Calculated properties

When the gas-phase oxygen transfer Ir(hfac)(CO) + N2O → IrO(hfac)(CO) + N2 (hfac: hexafluoroacetylacetonate) is calculated with ωB97X-D3(BJ), the first reactant's Hirshfeld charge on iridium is 0.16 e, the length of the reacting N–O bond in the second reactant is 1.18 Å, the MBO(N–O) for the reacting bond in the second reactant is 1.74 and the Hirshfeld stockholder charge on the N atom where the second reactant reacts is 0.22 e.